Simulation summary

formula, symmetry, case, experimental value, functional, remark, result
(101) face of α-cristobalite (SiO2) bearing 4.9 single silanols (≡Si–OH) per square nanometre, -, "reaction O-SnCl3* + H2O → O-SnCl2(OH)* + HCl (co-reactant's ligand exchange; following O-H* + SnCl4 → O-SnCl3* + HCl; the grafted Sn is bonded to one O of the surface), in-plane supercell area of 1.63 nm²", -, HSE06-D3(BJ)//r2SCAN+rVV10, not checked against measurements, "reactant adsorption energy (negative if bound) -1.03 eV; ΔE_rxn (separated reactants → separated products) 0.36 eV; reaction energy ΔE_r before product desorption, referenced to the separated reactants -0.14 eV; desorption energy of the gas-phase product 0.50 eV"
cubic gallium antimonide, -, "Ta dopant on a Ga site, charge q = 0, 2S = 2, n_def = 1×10²⁰ cm⁻³", -, PBEsol (partly with r2SCAN force constants) + T-matrix and Boltzmann transport, the same calculation in r2SCAN missed its lab check; leaves out scattering by the defect's spin or reorientation; the host's gap nearly or wholly closes in this functional; sensitive to a small gap between the defect's levels, κ_L reduction at 300 K 53 %; increase in thermal resistivity at 300 K 37 m K/kW
Co(cyclo[C(CHCH3)CHCHCHCH]) adsorbed on Co/Si-terminated CoSi2(110), -, -, -, optB88-vdW//rev-vdW-DF2, the same calculation in rev-vdW-DF2 missed its lab check; the surface itself rearranges, formation energy referenced to solid Co and gas-phase CH4 and H2 5.43 eV
amorphous In-Ga-Zn oxide (In:Ga:Zn = 5:1:3), -, "Zn atom (bonded to 4 O at 1.91 to 1.98 Å), defect-free, quenched sample 5", -, r2SCAN with semicore states, such values missed their lab check; a learned potential made the glass, ⁶⁷Zn C_Q 13.5 MHz
GaP (F-43m) with Si on 6.25% of the P sites (1.5×10²¹ cm⁻³), -, "periodic array of neutral dopants, at the undoped r2SCAN lattice, no spin-orbit coupling", -, DFT (r2SCAN), the same calculation in HSE06 missed its lab check, "calculated energy gap change of the dopant-free host with an equal number of holes in a homogeneous neutralizing background 0.047 eV; m*_h,opt of the undoped host at matched carrier density with jellium compensation 0.488 mₑ; bare plasma energy of the undoped host with the same number of holes in jellium 2.09 eV"
tungsten (W), "Im-3m, #229", "(833) face, miscut from (211), without reconstruction", W (Im-3m): work function 4.55 eV (thermionic), DFT (PBEsol), not checked against measurements, E_vac − E_F 4.25 eV
"hydroxylated anatase TiO2(001), with 4.7 terminal OH per nm²", -, "C atom (in C12H21O2Ti; bonded to 3 H and O; one of 2 alike) of the adsorbed product of the step O-H* + Ti(C5Me5)(OMe)3 → O-Ti(C5Me5)(OMe)2* + MeOH, coverage 0.78 per nm²", -, HSE06 ΔSCF on r2SCAN+rVV10 geometries, not checked against measurements; the real surface's full reconstruction is left out; the product may have lower forms, core-level C 1s binding-energy shift (relative to C bonded to 3 H and O in gaseous Ti(C5Me5)(OMe)3) 0.02 eV
single Cu adatom at a close-packed step of Au(100), -, -, -, RPBE, -, relative energy of the lower-edge step site (terrace = 0) -0.100 eV
"interfacial N dangling bond backed by three Ga, with H added, in HfO2/GaN(0001)", -, "HfO2/GaN interface 2, nitrogen-polar (000-1) orientation of the GaN, 1.2 Å into the GaN", -, hybrid DFT (HSE06), one site in one model; a lower structure may be missing; not checked against measurements, "passivation reaction energy relative to H2 molecules, with the Fermi level at GaN midgap (negative if exothermic) -1.53 eV"
a-In-Zn-O (cation ratio In:Zn = 5:1), -, "O atom (of a hydroxyl; neighbours Zn at 2.06 Å (which has 4 O), In at 2.23 Å (6 O), In at 2.28 Å (5 O); H at 0.982 Å; 0.98 Å from the defect) at interstitial H (charge +1; as a hydroxyl; nearest metals In at 2.4 Å, Zn at 2.5 Å, In at 2.6 Å, Zn at 2.9 Å and In at 3.2 Å), broadening = 1 eV, energy calibrated to expt. ZnO peak", -, r2SCAN with half a core hole, not checked against measurements; a learned potential made the glass, O K-edge absorption cross section at the 1st of 2 peaks 1.16 Mb; O K-edge absorption cross section at the 2nd of 2 peaks 0.59 Mb
HfO2, Pca21, "Zr on Hf's site, charge -1, spin 1/2, about C1 symmetry, nucleus: Hf with 7 O at 2.07 to 2.34 Å, 3.27 Å from the atom with the most spin", -, hybrid DFT (HSE06), hardly checked against measurements for such a metal; the electron may be partly the host's own; the isotropic part lacks core polarization, isotropic hyperfine coupling constant of ¹⁷⁷Hf -15.9 MHz; ¹⁷⁷Hf dipolar HFC A_dip (A∥ = A_iso + 2A_dip) 2.50 MHz
reaction Mo((CH3)3CN)2(N(CH3)2)2* + O* → Mo(CH3C(CH2)(CH3)N)((CH3)3CN)(N(CH3)2)2* + OH* on Mo(321) precovered with 7.8 O per nm², -, in-plane cell area 1.67 nm², -, harmonic transition-state theory on rev-vdW-DF2, "this method missed its lab check on clean surfaces' barriers; the layer rearranges into a higher form than its reference, and a lower one may exist; it may split as it lands; may be too fast, as any rise to the separated fragments isn't counted", "log10(k_f/s⁻¹) at 200 °C, per site at unit coverages -1.6; log10(k_f/s⁻¹) at 300 °C, per site at unit coverages 0.8; log10(k_f/s⁻¹) at 400 °C, per site at unit coverages 2.5"
gas-phase protolysis Cu(P(CH3)3)Cp + CH3OH → Cu(P(CH3)3)(CH3O) + CpH, -, -, -, r2SCAN-D4//ωB97X-D3(BJ), the same calculation in ωB97M-V missed its lab check on transition metals' reaction enthalpies, enthalpy change from reactants to products at 298 K 79.3 kJ/mol
beta-Ga2O3, C2/m, "Hf on Ga's site next to a vacancy of Ga, charge -1, spin 1/2, on the Ga site with 4 O at a mean 1.84 Å and the Ga site with 4 O at a mean 1.84 Å, about Cs symmetry, nucleus: Ga with 4 O at 1.83 to 1.86 Å, 3.27 Å from the atom with the most spin, mean of 2 alike", -, DD-PBE0 on HSE06 geometries, this charge is never the stable one, ⁶⁹Ga quadrupolar coupling constant C_Q 13.7 MHz; ∫(ρ↑ − ρ↓) dV over the atom's Voronoi cell -0.001 electrons
aqueous cleavage of the Ge-O bond of GeH2(GeH3)-OH (a cluster model of germanium) by F⁻, -, "3 extra explicit H2O, [etchant] = 1 M, associative pathway", -, ωB97M-V/SMD//B3LYP-D4, "this method missed its lab check; the change with temperature is unreliable; rough, as its top isn't a saddle", per-bond log10 TST rate (rate in s⁻¹) for 1 M etchant at T = 80 °C -0.9
"ZnO:Hf (P63mc, [Hf] = 2.6×10²¹ cm⁻³, 6.25% of Zn sites)", -, "neutral impurities periodically arranged on sites of 3m symmetry, undoped crystal's r2SCAN cell dimensions, no spin-orbit interaction", -, HSE06 on r2SCAN geometries, not checked against measurements, calculated undoped host band gap 2.514 eV
an adatom of Ni on free-standing monolayer SnS (puckered), -, -, -, dielectric-dependent range-separated hybrid r2SCAN, the same atoms are lower as another defect; such values missed their lab check, charge-state transition level (0/+) referenced to the VBM 1.33 eV; charge-state transition level (0/+) under the CBM 1.75 eV; position of the +1/0 defect transition level relative to E_vac -4.34 eV
galena (lead sulfide), "Fm-3m, #225", Cu interstitial, -, r2SCAN+rVV10, -, QTAIM charge of the Cu atom with the defect in the +1 charge state 0.43 e
rhombohedral LaAlO3, R-3c, "Cr on Al's site, in its lowest form at each charge", -, DD-r2SCAN, "rough, as the host's stress is far from linear; not checked against measurements", defect relaxation volume in charge state +2 at E_F = E_VBM 1.4 Å³; relaxation volume in charge state +2 with the Fermi level at the conduction band minimum -1.3 Å³
hafnium carbide (HfC), "Fm-3m, #225", "Co impurity, Δμ_i ≤ 0 and vacancy E_f ≥ 0 as the only bounds on the rich limits, no limits from other compounds", -, DFT (r2SCAN), this method missed its lab check; this route is in doubt, "equilibrium E_a for Hf-vacancy-assisted diffusion from the ground-state site, Hf-rich 12.27 eV; equilibrium activation energy for diffusion by the C vacancy mechanism, relative to its most stable site (Hf-rich limit) 2.56 eV; equilibrium activation energy for diffusion by the Hf vacancy mechanism, relative to its most stable site (C-rich limit) 9.47 eV; equilibrium E_a for C-vacancy-assisted diffusion from the ground-state site, C-rich 5.53 eV"
reactant complex of the gas-phase ligand exchange Cu(P(CH3)3)(acac) + SiH2Cl2 → Cu(P(CH3)3)Cl + SiH2ClOC(CH3)(CHC(CH3)(O)), -, singlet; acac: acetylacetonate, -, r2SCAN-D4//ωB97X-D3(BJ), not checked against measurements, enthalpy relative to the separated reactants at 298 K -25.4 kJ/mol
gas-phase reaction Al(OAc)3 → Al(OAc)2 + OAc, -, -, -, a collision-limit estimate on CCSD(T)//PBE0-D3(BJ), not checked against measurements; the program warned about an electronic state, log₁₀ of the upper-bound high-pressure-limit rate coefficient in s⁻¹ at 200 °C -44.0; log₁₀ of the upper-bound high-pressure-limit rate coefficient in s⁻¹ at 300 °C -32.7; log₁₀ of the upper-bound high-pressure-limit rate coefficient in s⁻¹ at 400 °C -24.8
zinc-blende InP, F-43m, "Sn on In's site next to a vacancy of P, charge +1, spin 1/2, about Cs symmetry, nucleus: In with 4 P at 2.55 to 2.58 Å, 4.22 Å from the atom with the most spin, mean of 2 alike", -, PBEsol on HSE06 geometries, this charge is never the stable one, ∫(ρ↑ − ρ↓) dV over the atom's Voronoi cell 0.012 electrons
reaction of H3O⁺(aq) with the SiO2 model cluster Si(OSiH3)F2-OSiH3 that hydrolyzes the Si–O bond, -, "2 extra explicit H2O, [etchant] = 1 M, associative pathway", -, LC-ωPBE-D3(BJ)/SMD//B3LYP-D4, "this method missed its lab check; probably too high, as the hydronium must stay beside the bond", Gibbs energy ΔG at 25 °C of transition state 3 (silicon–oxygen bond cleavage accompanied by hydrogen transfer) referenced to infinitely separated reactants 86.3 kJ/mol; free energy of the product complex with respect to the isolated reactants at 25 °C 50.6 kJ/mol
monoclinic zirconia, -, "Y dopant on a Zr site, charge +1, spin 1, about C1 symmetry, nucleus: O with 3 Zr at 2.07 to 2.14 Å, 5.01 Å from the atom with the most spin", -, DD-PBE0 on HSE06 geometries, "a lower, rearranged state exists", isotropic ¹⁷O hyperfine constant A_iso -2.14 MHz; anisotropic ¹⁷O hyperfine coupling constant b (A∥ = a + 2b) -2.42 MHz; ¹⁷O quadrupole coupling constant 0.90 MHz; ∫(ρ↑ − ρ↓) dV over the atom's Voronoi cell 0.028 electrons
H interstitial in an amorphous In-Ti mixed oxide (In:Ti = 5:1 by moles of metal), -, -, -, hybrid DFT (HSE06), "a learned potential made the glass; not checked against measurements; the RPA puts such levels lower in energy; single trapped electrons weren't searched, and may be lower in hybrids", width (standard deviation) of the distribution of (+1/-1) transition levels over sites (charge -1 limited to the hydride form) 0.16 eV
"hydroxylated α-Al2O3(1-102), with 4.1 terminal OH and 4.1 bridging OH per nm², after adsorbing 3.3 HCl per nm²", -, "reaction HCl(g) → HCl(surface, split or whole), 1.22 nm² cell", -, RPBE//r2SCAN+rVV10, not checked against measurements; the starting surface has a lower form, mean ΔE_rxn from zero up to this coverage -1.24 eV; average ΔE of reaction over the coverage range from 1.6 per nm² to the present coverage -1.05 eV
4H-silicon carbide, -, "Li dopant on a C site, 4H, C k site, +3 charge state, off-center Li, resembling a vacancy–interstitial pair", -, r2SCAN + T-matrix, not checked against measurements; the defect's scattering is probably a little low; a charged defect's resonance can depend on the cell's size, "ν_res, lowest resonant scattering frequency of phonons, sharp or broad, from phase shifts 3.4 THz"
amorphous In-Zn oxide (In:Zn = 1:1), -, "O atom (bonded to 3 In and 1 Zn; 3.17 Å from the defect) at an O vacancy holding two H (charge +2; as one H on metal and a hydroxyl; the missing O was bonded to 3 In and 1 Zn; nearest metals Zn at 1.8 Å, In at 2.2 Å, In at 2.3 Å, In at 2.8 Å and In at 3.0 Å)", -, DFT (r2SCAN), "not checked against measurements; a learned potential made the glass; without the cell's charged background, about 0.2 eV higher per unit of positive charge; with the core hole its sign may differ", initial-state O 1s binding energy relative to the average for oxygen in the defect-free film 0.54 eV; initial-state O 1s core-level binding energy shift relative to the same atom in the defect-free structure 0.11 eV
reaction TiCpCl3* + Si* → TiCpCl2* + SiCl* on Si/Ti-terminated Ti5Si3(0001), -, -, -, harmonic transition-state theory on RPBE//rev-vdW-DF2, "the program warned about an electronic state; an adsorbate's ring lies on the surface, and has nearly left its metal", base-10 logarithm of the per-site reverse rate constant in s⁻¹ at 300 °C and unit coverages -8.2
osmium (Os), "P6_3/mmc, #194", Cu substituting for Os at the I2 intrinsic stacking fault on (0001), -, DFT (r2SCAN), this method missed its lab check; the reference site may not be converged, Δγ per 1% of sites (dilute random solution estimate) -25.6 mJ/m²
adlayer of CN on Al/Cu-terminated θ-CuAl2(101), -, in-plane cell area 1.41 nm², -, RPBE//rev-vdW-DF2, "not checked against measurements; the surface itself rearranges; at best metastable in rev-vdW-DF2; may be far too high, as forms that rebuild the surface were set aside", "ΔE_f per adsorbate at θ = 7.8 nm⁻² (ref. CH4(g), NH3(g), H2(g)) 2.98 eV; ΔE_f per adsorbate at θ = 8.5 nm⁻² (ref. CH4(g), NH3(g), H2(g)) 3.09 eV"